{"compound": "skutterudite iridium triarsenide", "method": "revTPSS", "bulk modulus B0 [GPa]": 140, "observed": "bulk modulus 150 GPa (skutterudite)"}
{"compound": "B2 YMg", "method": "rVV10", "bulk modulus B0 [GPa]": 42, "observed": "bulk modulus 42 GPa (Voigt average from measured stiffnesses)"}